Simulation summary

With GGA-PBE, we obtain for a neutral Fe vacancy (site 2 of 2) in Fe2PdNiSb12 in P-1 (32-atom cell) an average outward displacement of the defect's nearest neighbors of -0.015 angstrom and a maximum atomic displacement in the host lattice of 0.089 angstrom.

With GGA-PBE, we obtain for a neutral gallium vacancy (site 3 of 3) in AlGa$_3$InAs$_5$ in Cm, No. 8 (30-site supercell) an average outward displacement of the defect's nearest neighbors of -0.171 angstrom and a maximum atomic displacement in the host lattice of 0.188 angstrom.

With GGA-PBEsol, we obtain for a neutral lanthanum antisite on the strontium site in RuLaSr$_2$O$_6$ in R$\bar{3}$, No. 148 (30-site supercell) (remark: not the ground state) an average outward displacement of the defect's nearest neighbors of -0.100 angstrom and a maximum atomic displacement in the host lattice of 0.108 angstrom.

Calculations on a neutral aluminum antisite on the gallium site (next to 4 As) in Al$_2$Ga$_2$As$_3$Sb in R3m, No. 160 (32-site supercell) with GGA-PBE yield an average outward displacement of the defect's nearest neighbors of -0.013 angstrom and a maximum atomic displacement in the host lattice of 0.017 angstrom.

Calculations on a neutral Zr vacancy in ZrO2 in P42/nmc (24-atom cell) with r²SCAN yield an average outward displacement of the defect's nearest neighbors of 0.021 angstrom and a maximum atomic displacement in the host lattice of 0.291 angstrom.

With GGA-PBE, we obtain for a neutral gallium vacancy (next to 1 As and 3 P) in Ga$_2$PAs in P3m1, No. 156 (36-site supercell) an average outward displacement of the defect's nearest neighbors of -0.111 angstrom and a maximum atomic displacement in the host lattice of 0.353 angstrom.

With GGA-PBE, we obtain for a neutral manganese vacancy in normal spinel manganese gallate (28-site supercell) an average outward displacement of the defect's nearest neighbors of 0.123 angstrom and a maximum atomic displacement in the host lattice of 0.239 angstrom.

Calculations on a neutral cesium vacancy in GaLiCs$_2$F$_6$ in P$\bar{3}$m1, No. 164 (30-site supercell) with GGA-PBEsol yield an average outward displacement of the defect's nearest neighbors of 0.056 angstrom and a maximum atomic displacement in the host lattice of 0.113 angstrom.

Calculations on a neutral fluorine vacancy (site 1 of 4) in AlF$_3$ (aluminum fluoride) in Cmcm, No. 63 (24-site supercell) with GGA-PBEsol yield an average outward displacement of the defect's nearest neighbors of -0.036 angstrom and a maximum atomic displacement in the host lattice of 0.128 angstrom.

Calculations on a neutral F vacancy in Na3PaF8 in I4/mmm (24-atom cell) with GGA-PBEsol yield an average outward displacement of the defect's nearest neighbors of -0.051 angstrom and a maximum atomic displacement in the host lattice of 0.391 angstrom.

Calculations on a neutral Se vacancy (next to 1 Mo and 2 Ti) in TiMo3S4Se4 in Pmm2 (24-atom cell) with r²SCAN+rVV10 yield an average outward displacement of the defect's nearest neighbors of 0.197 angstrom and a maximum atomic displacement in the host lattice of 0.380 angstrom.

With PBE+D3(BJ), we obtain for a neutral aluminum vacancy (next to 1 Al and 3 Se) in Al$_2$SeS in R3m, No. 160 (28-site supercell) an average outward displacement of the defect's nearest neighbors of -0.694 angstrom and a maximum atomic displacement in the host lattice of 1.117 angstrom.

With GGA-PBEsol, we obtain for a neutral indium antisite on the aluminum site in AlInN$_2$ in R$\bar{3}$m, No. 166 (28-site supercell) an average outward displacement of the defect's nearest neighbors of 0.127 angstrom and a maximum atomic displacement in the host lattice of 0.128 angstrom.

Calculations on a neutral C vacancy (next to 3 Nb and 3 Ta) in Ta3NbC4 in R-3m (32-atom cell) with GGA-PBE yield an average outward displacement of the defect's nearest neighbors of 0.060 angstrom and a maximum atomic displacement in the host lattice of 0.065 angstrom.

Calculations on a neutral selenium antisite on the tellurium site (site 2 of 4) in SnGe$_4$SeTe$_4$ in Cm, No. 8 (30-site supercell) with rVV10 yield an average outward displacement of the defect's nearest neighbors of -0.138 angstrom and a maximum atomic displacement in the host lattice of 0.141 angstrom.

With PBE+D3(BJ), we obtain for a neutral selenium vacancy (next to 3 Ta) in TaMoS$_2$Se$_2$ in P3m1, No. 156 (24-site supercell) an average outward displacement of the defect's nearest neighbors of 0.148 angstrom and a maximum atomic displacement in the host lattice of 0.329 angstrom.

With GGA-PBEsol, we obtain for a neutral indium antisite on the gallium site in Al$_2$GaInO$_6$ in R3, No. 146 (40-site supercell) an average outward displacement of the defect's nearest neighbors of 0.100 angstrom and a maximum atomic displacement in the host lattice of 0.159 angstrom.

Calculations on a neutral nitrogen vacancy (site 3 of 6) in Al$_2$GaN$_3$ in Cm, No. 8 (36-site supercell) with GGA-PBE yield an average outward displacement of the defect's nearest neighbors of -0.069 angstrom and a maximum atomic displacement in the host lattice of 0.152 angstrom.

Calculations on a neutral Br vacancy in rutile-type CaBr2 in P42/mnm (24-atom cell) with r²SCAN yield an average outward displacement of the defect's nearest neighbors of -0.119 angstrom and a maximum atomic displacement in the host lattice of 0.126 angstrom.

Calculations on a neutral silicon vacancy (site 3 of 10) in Ge$_2$Si$_5$ in Cm, No. 8 (42-site supercell) with GGA-PBEsol yield an average outward displacement of the defect's nearest neighbors of -0.533 angstrom and a maximum atomic displacement in the host lattice of 1.892 angstrom.

With GGA-PBE, we obtain for a neutral magnesium vacancy in ZnMgO$_2$ in Pmn2$_1$, No. 31 (32-atom supercell under +0.8% (001) biaxial strain ({0001} of the parent hexagonal lattice)) an average outward displacement of the defect's nearest neighbors of 0.279 angstrom and a maximum atomic displacement in the host lattice of 0.448 angstrom.

Calculations on a neutral Al-on-In antisite (site 1 of 3) in In3Al3P2Sb4 in P3m1 (36-atom cell) with r²SCAN yield an average outward displacement of the defect's nearest neighbors of -0.145 angstrom and a maximum atomic displacement in the host lattice of 0.164 angstrom.

With PBE+D3(BJ), we obtain for a neutral O vacancy (site 1 of 4) in Te6O11Br2 in Cmcm (38-atom cell) an average outward displacement of the defect's nearest neighbors of -0.145 angstrom and a maximum atomic displacement in the host lattice of 0.155 angstrom.

With GGA-PBEsol, we obtain for a neutral Pd-on-Ag antisite in Pd2AgSn2 in P3m1 (30-atom cell) an average outward displacement of the defect's nearest neighbors of -0.040 angstrom and a maximum atomic displacement in the host lattice of 0.124 angstrom.